Cs2MgI3Br (Immm); r2SCAN; net magnetic moment μ: 0.00 μ_B/atom